First-principles data

Y2Mn2Co15 (space group R-3m)
functional: r²SCAN with spin-orbit coupling, self-consistent
magnetic anisotropy energy density K calculated self-consistently with r²SCAN: 1.25 MJ/m³
E<sub>MCA</sub> per magnetic atom (self-consistent r2SCAN+SOC): 0.112 meV